Computed values

When rhombohedral LiN₃ (space group R3̄m, #166) is calculated with PBEsol, the electron effective mass m* is 1.64 mₑ. We ran r2SCAN on HgAl4Sb4S (space group R3m) and found that its electron effective mass m* is 0.13 mₑ. We ran r2SCAN on orthorhombic SrCaMgAsP (space group Cmc2₁, #36) and found that its electron effective mass m* is 0.36 mₑ. When Ca2HfSnO6 (space group C2/m) is calculated with LDA, the electron effective mass m* is 0.53 mₑ. We ran HLE17 on BaNb2O6 (space group C2/m) and found that its electron effective mass m* is 1.24 mₑ. We ran r2SCAN on Ca2Zn3S4Se (space group I-4m2) and found that its electron effective mass m* is 0.28 mₑ. When AgZnAsO4 (space group I-4) is calculated with HLE16, the electron effective mass m* is 0.50 mₑ. We ran PBEsol on orthorhombic MgCd₃Se₂S₂ (space group Cmm2, #35) and found that its electron effective mass m* is 0.13 mₑ.